Compound  Theory  Remark  Result
reaction BC* → B* + C* on Si-terminated tetragonal MoSi2(112)  rev-vdW-DF2  the saddle has no imaginary mode on a rigid slab; the surface itself rearranges  B-C distance in the transition state (breaking bond) 2.06 Å; net Bader charge on the adsorbate in the transition state -3.36 e; zero-point correction to the forward barrier -0.05 eV
the reaction BC* → B* + C* on Si-terminated PtSi(011) (axes b < a < c)  rev-vdW-DF2  the surface itself rearranges; a much lower path may exist  B-C distance in the transition state (breaking bond) 2.32 Å; magnitude of the transition state's imaginary frequency (rigid slab) 83 cm-1; net Bader charge on the adsorbate in the transition state -1.78 e; zero-point correction to the forward barrier -0.05 eV